{"formula": "gaseous GaMe3(py)", "case": "py: pyridine", "xc": "PBE0-D3(BJ)", "molecular dipole moment [D]": 5.89, "HOMO energy level [eV]": -6.53, "calculated HOMO/LUMO gap, ΔEH-L [eV]": 4.72, "zero-point vibrational energy [kJ/mol]": 520.2, "standard molar entropy at 298 K [J/(mol K)]": 482, "harmonic frequency of the strongest IR band [cm^-1]": 3111}
{"formula": "gaseous SiBr3I", "xc": "PBE0-D3(BJ)", "μ [D]": 0.28, "HOMO energy level [eV]": -8.11, "calculated energy gap between the HOMO and LUMO [eV]": 6.07, "ZPE [kJ/mol]": 13.0, "standard molar entropy at 298 K [J/(mol K)]": 393}
{"formula": "Ru + Tl system (two neutral atoms in free space)", "case": "for the lowest state found, signed by the polarity of the thallium end", "xc": "scalar-relativistic r2SCAN", "dipole moment at R = 1.5 Å [D]": -0.96, "dipole moment at R = 1.6 Å [D]": -0.94, "dipole moment at R = 1.8 Å [D]": 0.33, "dipole moment at R = 2 Å [D]": 0.42, "dipole moment at R = 2.2 Å [D]": 0.52, "dipole moment at R = 2.4 Å [D]": 0.75}
{"formula": "gaseous GaCl2", "xc": "PBE0-D3(BJ)", "molecular dipole moment [D]": 1.74, "HOMO energy level [eV]": -7.15, "calculated HOMO/LUMO gap, ΔEH-L [eV]": 2.98, "zero-point vibrational energy [kJ/mol]": 5.3, "standard molar entropy at 298 K [J/(mol K)]": 302, "harmonic frequency of the strongest IR band [cm^-1]": 412}
{"formula": "As + Cd system (two neutral atoms in free space)", "case": "for the lowest state found, signed by the polarity of the cadmium end", "xc": "scalar-relativistic r2SCAN", "dipole moment at R = 1.3 Å [D]": 0.71, "dipole moment at R = 1.4 Å [D]": 1.15, "dipole moment at R = 1.5 Å [D]": 1.56, "dipole moment at R = 1.6 Å [D]": 1.95, "dipole moment at R = 1.8 Å [D]": 2.65, "dipole moment at R = 2 Å [D]": 3.20}
{"formula": "gaseous Ga2(C11H19N2)(OMe)(Me)4 (C11H19N2 has SMILES CC(C)(C)c1cc(C(C)(C)C)[n-]n1)", "case": "from the crystal with space group P21/c, 4 formula units per primitive cell", "xc": "rev-vdW-DF2", "electric dipole moment [D]": 1.41, "average Ga–N bond length [angstrom]": 2.032, "average Ga–O bond length [angstrom]": 1.965, "average Ga–C bond length [angstrom]": 1.976}
{"formula": "gaseous MgI2", "xc": "PBE0-D3(BJ)", "molecular dipole moment [D]": 0.00, "HOMO energy level [eV]": -7.78, "calculated HOMO/LUMO gap, ΔEH-L [eV]": 5.86, "zero-point vibrational energy [kJ/mol]": 4.6, "standard molar entropy at 298 K [J/(mol K)]": 306, "harmonic frequency of the strongest IR band [cm^-1]": 462}
{"formula": "gaseous InC9H14NO, the monomer of In2(C7H8NO)2(Me)4 (C7H8NO has SMILES CC([O-])c1ccccn1)", "case": "from the crystal with space group P2/c, 2 formula units per primitive cell, hypothetical packing copied from the Ga analogue", "xc": "rev-vdW-DF2", "electric dipole moment [D]": 5.05}
{"formula": "gaseous InMe(acac)", "case": "name: (acetylacetonato)(methyl)indium", "xc": "ωB97M-V without VV10//ωB97X-D3(BJ)", "electric dipole moment [D]": 2.12}
{"formula": "gaseous Zn2(C14H25N2Si)2(Me)2 (C14H25N2Si has SMILES CC(C)C(C)(C)[Si](C)(C)[N-]Cc1ccccn1)", "case": "from the crystal with space group P21/c, 2 formula units per primitive cell", "xc": "rev-vdW-DF2", "electric dipole moment [D]": 1.28, "average Zn–N bond length [angstrom]": 2.121, "average Zn–C bond length [angstrom]": 1.984}
{"formula": "gaseous Al(CH2CHCH2)I2", "xc": "PBE0-D3(BJ)", "μ [D]": 2.45, "HOMO energy level [eV]": -7.17, "calculated energy gap between the HOMO and LUMO [eV]": 5.75, "ZPE [kJ/mol]": 189.3, "standard molar entropy at 298 K [J/(mol K)]": 416}
{"formula": "gaseous ReCp(C2H4)(CO)2", "xc": "PBE0-D3(BJ)", "molecular dipole moment [D]": 4.31, "HOMO energy level [eV]": -6.25, "calculated HOMO/LUMO gap, ΔEH-L [eV]": 5.78, "zero-point vibrational energy [kJ/mol]": 412.8, "standard molar entropy at 298 K [J/(mol K)]": 449, "harmonic frequency of the strongest IR band [cm^-1]": 2018}
{"formula": "gaseous ZrH2", "case": "name: zirconium dihydride", "xc": "ωB97M-V without VV10//ωB97X-D3(BJ)", "electric dipole moment [D]": 2.74}
{"formula": "gaseous WO2F", "case": "name: fluorodioxotungsten", "xc": "ωB97M-V without VV10//ωB97X-D3(BJ)", "electric dipole moment [D]": 2.23}
{"formula": "Cl + Bi system (two neutral atoms in free space)", "case": "for the lowest state found, signed by the polarity of the bismuth end", "xc": "scalar-relativistic r2SCAN", "dipole moment at R = 0.7 Å [D]": -1.23, "dipole moment at R = 0.8 Å [D]": -0.23, "dipole moment at R = 0.9 Å [D]": -0.14, "dipole moment at R = 1 Å [D]": -0.59, "dipole moment at R = 1.1 Å [D]": -1.22, "dipole moment at R = 1.2 Å [D]": -1.79}
{"formula": "gaseous GaH2Ph", "case": "name: dihydrido(phenyl)gallium", "xc": "ωB97M-V without VV10//ωB97X-D3(BJ)", "electric dipole moment [D]": 0.93}